Calculated properties

Within ωB97M-V//ωB97X-D3(BJ), the gas-phase ion-pair formation e⁻ + Fe(CO)4(SMe2) → Fe(CO)3(SMe2)⁻ + CO⁺ + e⁻ (remark: not checked against measurements; the double hybrid and the other functionals disagree) is found to have a thermodynamic energy threshold E_thr at 0 K of 14.32 eV. Within PBE0-D3(BJ)//ωB97X-D3(BJ), the gas-phase dissociative ionization e⁻ + HfF4(SMe2) → HfF4 + Me2S⁺ + 2 e⁻ (remark: not checked against measurements) is found to have a thermodynamic energy threshold E_thr at 0 K of 9.19 eV. the gas-phase ion-pair formation e⁻ + SiMe2(OSiMe3) → SiMe2⁺ + OSiMe3⁻ + e⁻ was studied in ωB97M-V//ωB97X-D3(BJ) (remark: not checked against measurements), where its thermodynamic energy threshold E_thr at 0 K equals 9.26 eV. Within PBE0-D3(BJ)//ωB97X-D3(BJ), the gas-phase dissociative electron attachment e⁻ + PbO2 → PbO + O⁻ (remark: not checked against measurements) is found to have a thermodynamic energy threshold E_thr at 0 K of 0.28 eV. dissociative ionization of gas-phase CF₃OH by electron impact to give CF₂OH⁺ + F + 2e⁻ (parent molecule: trifluoromethanol) was studied in ωB97M-V//ωB97X-D3(BJ), where its thermodynamic energy threshold E_thr at 0 K equals 13.18 eV. dissociative ionization of gas-phase NO₂ by electron impact to give NO⁺ + O + 2e⁻ was studied in CCSD(T)//ωB97X-D3(BJ) (remark: not checked against measurements), where its thermodynamic energy threshold E_thr at 0 K equals 12.22 eV. Within ωB97M-V//ωB97X-D3(BJ), electron-induced dipolar dissociation (DD) of an isolated BI molecule into B⁺ and I⁻ (remark: not checked against measurements) is found to have a thermodynamic energy threshold E_thr at 0 K of 8.68 eV. Within CCSD(T)//ωB97X-D3(BJ), the fragmentation of an isolated Sb(SH)₂ molecule into Sb(SH)⁻ and SH upon electron attachment (remark: not checked against measurements) is found to have a thermodynamic energy threshold E_thr at 0 K of 0.96 eV. the gas-phase ion-pair formation e⁻ + Zr(CH2tBu)Cl3 → ZrCl3⁻ + CH2tBu⁺ (rearranged) + e⁻ was studied in B2GP-PLYP-D3(BJ)//ωB97X-D3(BJ) (remark: not checked against measurements; a ground state's spin is unsure; spin-contaminated), where its thermodynamic energy threshold E_thr at 0 K equals 8.11 eV. Within PBE0-D3(BJ)//ωB97X-D3(BJ), the gas-phase reaction of a free electron with CH₂=NH to produce the negative ion H₂CN⁻ and one H atom (parent molecule: methanimine) (remark: not checked against measurements) is found to have a thermodynamic energy threshold E_thr at 0 K of 3.17 eV. the gas-phase dissociative ionization e⁻ + CF3CF=CH2 → CF3⁺ + CH2=CF + 2 e⁻ (parent molecule: 2,3,3,3-tetrafluoropropene) was studied in ωB97M-V//ωB97X-D3(BJ), where its thermodynamic energy threshold E_thr at 0 K equals 13.57 eV. the gas-phase dissociative ionization e⁻ + SnPhCl3 → SnPhCl2⁺ + Cl + 2 e⁻ was studied in r2SCAN-D4//ωB97X-D3(BJ) (remark: not checked against measurements), where its thermodynamic energy threshold E_thr at 0 K equals 11.13 eV. the gas-phase dissociative electron attachment e⁻ + HfCl3(OSiH3) → HfCl3⁻ + SiH3O was studied in B2GP-PLYP-D3(BJ)//ωB97X-D3(BJ) (remark: not checked against measurements), where its thermodynamic energy threshold E_thr at 0 K equals 4.92 eV. Within PBE0-D3(BJ)//ωB97X-D3(BJ), the gas-phase dissociative electron attachment e⁻ + 4-NCC6H4NH2 → C7H5N2⁻ (SMILES N#Cc1ccc([NH])cc1) + H (parent molecule: 4-aminobenzonitrile) (remark: not checked against measurements) is found to have a thermodynamic energy threshold E_thr at 0 K of 1.46 eV. the fragmentation of an isolated Cu(NH₂)₂ molecule into Cu(NH₂)⁻ and NH₂ upon electron attachment was studied in B2GP-PLYP-D3(BJ)//ωB97X-D3(BJ) (remark: not checked against measurements; the double hybrid and the other functionals disagree), where its thermodynamic energy threshold E_thr at 0 K equals 1.24 eV. Within ωB97M-V//ωB97X-D3(BJ), the gas-phase ion-pair formation e⁻ + SiMe3F → SiMe3⁺ + F⁻ + e⁻ (remark: not checked against measurements) is found to have a thermodynamic energy threshold E_thr at 0 K of 9.64 eV. Within CCSD(T)//ωB97X-D3(BJ), the Ta(NH₂) + F⁺ + 2e⁻ channel in the electron ionization of gas-phase TaF(NH₂) (remark: not checked against measurements; a ground state's spin is unsure) is found to have a thermodynamic energy threshold E_thr at 0 K of 23.85 eV. the gas-phase dissociative electron attachment e⁻ + 4-MeC6H4NH2 → C6H6N⁻ (SMILES Nc1cc[c]cc1) + CH3 (parent molecule: 4-methylaniline) was studied in CCSD(T)//ωB97X-D3(BJ) (remark: not checked against measurements), where its thermodynamic energy threshold E_thr at 0 K equals 3.36 eV. the reaction Rh(OH)₃(g) + e⁻ → Rh(OH)₂(g) + OH⁻(g) was studied in r2SCAN-D4//ωB97X-D3(BJ) (remark: not checked against measurements), where its thermodynamic energy threshold E_thr at 0 K equals 1.47 eV. the gas-phase ion-pair formation e⁻ + Be(OH) → Be⁺ + OH⁻ + e⁻ was studied in PBE0-D3(BJ)//ωB97X-D3(BJ) (remark: not checked against measurements), where its thermodynamic energy threshold E_thr at 0 K equals 12.06 eV. Within B2GP-PLYP-D3(BJ)//ωB97X-D3(BJ), the gas-phase dissociative ionization e⁻ + Ru(dmae)2 → Ru(dmae)⁺ + dmae + 2 e⁻ (dmae: 2-dimethylaminoethoxo) (remark: not checked against measurements; a ground state's spin is unsure) is found to have a thermodynamic energy threshold E_thr at 0 K of 10.99 eV. the gas-phase dissociative ionization e⁻ + HfCp(NMe2) → Hf(NMe2)⁺ + Cp + 2 e⁻ was studied in r2SCAN-D4//ωB97X-D3(BJ) (remark: not checked against measurements), where its thermodynamic energy threshold E_thr at 0 K equals 10.05 eV. the gas-phase dissociative electron attachment e⁻ + Ni(CO)2(NCMe) → Ni(CO)(NCMe)⁻ + CO (NCMe: acetonitrile) was studied in B2GP-PLYP-D3(BJ)//ωB97X-D3(BJ) (remark: not checked against measurements; the double hybrid and the other functionals disagree; spin-contaminated), where its thermodynamic energy threshold E_thr at 0 K equals 3.32 eV. Within r2SCAN-D4//ωB97X-D3(BJ), the gas-phase ion-pair formation e⁻ + ZnEt(OH) → Zn(OH)⁻ + C2H5⁺ + e⁻ (remark: not checked against measurements) is found to have a thermodynamic energy threshold E_thr at 0 K of 9.57 eV.